hybrid DFT (HSE06) predicts that Ca4F4SeTe [Cmmm] (biaxially strained by +3% in the (001) plane, cell otherwise fixed) (remark: without LO-TO splitting) has a maximum zone-center phonon frequency (no LO-TO splitting) of 354 cm⁻¹.
DFT (r2SCAN) predicts that Ga4Sb2SnTe [I-42m] (at a pressure of 8 GPa) (remark: without LO-TO splitting) has a maximum zone-center phonon frequency (no LO-TO splitting) of 271 cm⁻¹.
CHGNet 0.3.0 (machine-learned potential) predicts that CrTiSi3C5 [P3m1] (+1% biaxial strain in the (0001) plane) (remark: without LO-TO splitting) has a maximum zone-center phonon frequency (no LO-TO splitting) of 785 cm⁻¹.
DFT (r2SCAN) predicts that TiIrRhIn [I-4m2] (+1% biaxial strain in the (001) plane, other dimensions held) (remark: without LO-TO splitting) has a maximum zone-center phonon frequency (no LO-TO splitting) of 230 cm⁻¹.
DFT (r2SCAN) gives the La-Ru-Zn compound La2Ru2Zn [Immm] (remark: without LO-TO splitting) a maximum zone-center phonon frequency (no LO-TO splitting) of 211 cm⁻¹.
PET-MAD-S 1.6 (machine-learned potential) predicts that InGa5As3Sb3 [P3m1] (+0.8% biaxial strain in the (0001) plane) (remark: without LO-TO splitting) has a maximum zone-center phonon frequency (no LO-TO splitting) of 260 cm⁻¹.
PET-MAD-S 1.6 (machine-learned potential) predicts that Ti3Pd5 [P4/mmm] (-1.6% biaxial strain in the (110) plane) (remark: without LO-TO splitting) has a maximum zone-center phonon frequency (no LO-TO splitting) of 247 cm⁻¹.
MACE-MPA-0 (machine-learned potential) gives the yttrium oxide Y2O [P6_3mc] (remark: without LO-TO splitting) a maximum zone-center phonon frequency (no LO-TO splitting) of 243 cm⁻¹.